At the ωB97M-V/SMD//B3LYP-D4 level, aqueous Si–N bond cleavage in Si(NH2)3-NHSiH3 (Si3N4 cluster model) by H2O with the assistance of H3PO4 (3 further explicit waters, etchant at 1 mol/L, associative path) (remark: this method missed its lab check) shows a ΔE_elec of the first intermediate (adduct) vs. separated reactants of -101.6 kJ mol⁻¹, an electronic energy of the second saddle point (2 H transferred) relative to the separated-reactant asymptote of -81.7 kJ mol⁻¹, an Eel(INT2, adduct) − Eel(separated reactants) of -151.1 kJ mol⁻¹ and an electronic energy of the third transition state (hydrogen transfer) with respect to the separated reactants of -116.3 kJ mol⁻¹.